{"formula": "clean Si(001)-(2×1) surface", "case": "band of the Ge-Si stretch of SiH2 bonded to C and Ge (one mode per cell) at the reacting site after the step SiH3CH3(g) → SiH2CH3* + H* (at neighbouring atoms of two dimers in one row (bare Si and bare Ge)), 2.4 nm² per periodic cell", "xc": "r²SCAN+rVV10", "remark": "the product may have lower forms", "wave number (harmonic) [cm^-1]": 349, "harmonic vibrational frequency upon H-to-D isotopic substitution [cm^-1]": 335}